DFT results

## wurtzite AlN with Zn on 8.33% of the cation sites and Hf on 8.33% of the cation sites, (0001) film at 0% biaxial strain, one quasi-random Al40Zn4Hf4N48 cell, uniform polarization reversal through the layered hexagonal structure
r2SCAN+rVV10 results
average anion displacement relative to the cations: 1.144 Å
path-averaged dynamical charge of the anion: -2.97 e

## polar Pca2₁ HfO2 with anion-site N at 3.12% and charge-compensating O vacancies at 1.56% of the O sites, (111) film strained -2% biaxially, Hf32O61N2 model cell, polarization reversed uniformly by way of the tetragonal structure
r2SCAN+rVV10 results
remark: the tetragonal structure is distorted
average anion displacement relative to the cations: 0.550 Å
path-averaged dynamical charge of the anion: -1.97 e

## Er-doped polar orthorhombic ZrO2 (Pca2₁) with Er on 6.25% of cation sites and charge-compensating vacancies on 1.56% of O sites, film orientation (001), biaxial strain 0%, one Zr30Er2O63 SQS, switching path: uniform, via tetragonal
r2SCAN+rVV10 results
average anion displacement relative to the cations: 0.532 Å
path-averaged dynamical charge of the anion: -1.97 e

## wurtzite ZnS with 16.7% Ca on the cation sublattice, zero stress, single Zn40Ca8S48 SQS, homogeneous polarization switching via the nonpolar h-BN-like phase
r2SCAN+rVV10 results
average anion displacement relative to the cations: 1.473 Å
path-averaged dynamical charge of the anion: -2.00 e

## wurtzite-type AlN containing Zr at 6.25% of cation sites and charge-balancing cation vacancies at 2.08% of cation sites, (0001) film, +3% biaxial strain, Al44Zr3N48 SQS cell, homogeneous polarization switching via the h-BN-like structure
r2SCAN+rVV10 results
average anion displacement relative to the cations: 0.987 Å
path-averaged dynamical charge of the anion: -3.06 e

## Eu-doped polar orthorhombic HfO2 (Pca2₁) with Eu on 6.25% of cation sites and charge-compensating vacancies on 1.56% of O sites, zero stress, single Hf30Eu2O63 SQS, homogeneous polarization switching via Pbcm, O ions crossing the cation planes
r2SCAN+rVV10 results
average anion displacement relative to the cations: 0.699 Å
path-averaged dynamical charge of the anion: -2.04 e

## wurtzite GaN co-doped with Ca (16.7% of cation sites) and Hf (16.7% of cation sites), (0001) film, +2% biaxial strain, Ga32Ca8Hf8N48 SQS cell, homogeneous polarization switching via the h-BN-like structure
r2SCAN+rVV10 results
average anion displacement relative to the cations: 1.083 Å
path-averaged dynamical charge of the anion: -3.14 e

## wurtzite ZnO with 8.33% Be on the cation sublattice, (0001) film, -3% biaxial strain, Zn44Be4O48 SQS cell, homogeneous polarization switching via the h-BN-like structure
r2SCAN+rVV10 results
average anion displacement relative to the cations: 1.425 Å
path-averaged dynamical charge of the anion: -1.93 e